Q: What does AMSET (on r2SCAN's bands) give for monoclinic Sn2Zn2As3P in C2?
A: The mobility of electrons in the cell is 8781.9 cm²/(V s) and the mobility of holes in the cell is 353.3 cm²/(V s).